Within EAM (force field), Ta5W2 (R-3m) is found to have a polycrystalline shear modulus in the Voigt-Reuss-Hill approximation of 87.18 GPa, an E<sub>VRH</sub> of 230.9 GPa, an elastic stiffness c11 of 346.9 GPa, an elastic stiffness c12 of 163.8 GPa, an elastic stiffness c13 of 148.8 GPa and an elastic stiffness c33 of 356.7 GPa.
monoclinic SnPt<sub>3</sub>SeS<sub>7</sub> (Cm, No. 8) was studied in rVV10, where its polycrystalline shear modulus in the Voigt-Reuss-Hill approximation equals 29.11 GPa, its E<sub>VRH</sub> equals 72.50 GPa and its ν<sub>VRH</sub> equals 0.245.
Within MEAM (force field), Co2Cu5 (Immm) is found to have a polycrystalline shear modulus in the Voigt-Reuss-Hill approximation of 58.71 GPa, an E<sub>VRH</sub> of 156.7 GPa, a ν<sub>VRH</sub> of 0.335, a longitudinal sound velocity v<sub>l</sub> (polycrystalline) of 5.190 km/s, a transverse sound velocity v<sub>t</sub> of the polycrystalline aggregate of 2.586 km/s and a Debye temperature from elastic constants of 379.8 K.
rhombohedral InYSe<sub>2</sub> (R-3m, No. 166) was studied in GGA-PBEsol, where its polycrystalline shear modulus in the Voigt-Reuss-Hill approximation equals 25.39 GPa, its E<sub>VRH</sub> equals 63.54 GPa, its elastic stiffness c11 equals 74.37 GPa, its elastic stiffness c12 equals 19.96 GPa, its elastic stiffness c13 equals 28.89 GPa and its elastic stiffness c33 equals 80.67 GPa.
hexagonal InCoSc<sub>3</sub> (P6<sub>3</sub>/mmc, No. 194) was studied in PET-OMat-S (machine-learned potential), where its polycrystalline shear modulus in the Voigt-Reuss-Hill approximation equals 36.08 GPa, its E<sub>VRH</sub> equals 91.64 GPa, its elastic stiffness c11 equals 103.5 GPa, its elastic stiffness c12 equals 44.11 GPa, its elastic stiffness c13 equals 43.07 GPa and its elastic stiffness c33 equals 133.5 GPa.
monoclinic VMnB<sub>6</sub> (Cm, No. 8) was studied in MACE-MPA-0 (machine-learned potential), where its polycrystalline shear modulus in the Voigt-Reuss-Hill approximation equals 183.9 GPa, its E<sub>VRH</sub> equals 445.6 GPa, its highest Γ-point phonon frequency of the simulation cell equals 829.1 cm^-1, its mixing energy relative to VB<sub>3</sub> and MnB<sub>3</sub> in the C2/m structure equals 14.39 meV/atom, its ν<sub>VRH</sub> equals 0.212 and its longitudinal sound velocity v<sub>l</sub> (polycrystalline) equals 10.34 km/s.
Within PET-OMAD-S (machine-learned potential), monoclinic Al<sub>4</sub>GaInSbAs<sub>5</sub> (Cm, No. 8) is found to have a polycrystalline shear modulus in the Voigt-Reuss-Hill approximation of 31.87 GPa, an E<sub>VRH</sub> of 81.31 GPa, a highest Γ-point phonon frequency of the simulation cell of 359.6 cm^-1, a mixing energy relative to InGaAl<sub>4</sub>Sb<sub>6</sub> and InGaAl<sub>4</sub>As<sub>6</sub> in the Cm structure of 23.32 meV/atom, a ν<sub>VRH</sub> of 0.275 and an empirical-model Hv of 4.813 GPa.
Within PET-OMat-S (machine-learned potential), monoclinic LuGe (P2<sub>1</sub>/m, No. 11) is found to have a polycrystalline shear modulus in the Voigt-Reuss-Hill approximation of 50.61 GPa, an E<sub>VRH</sub> of 126.1 GPa, a ν<sub>VRH</sub> of 0.246, a longitudinal sound velocity v<sub>l</sub> (polycrystalline) of 3.960 km/s, a transverse sound velocity v<sub>t</sub> of the polycrystalline aggregate of 2.298 km/s and a Debye temperature from elastic constants of 273.2 K.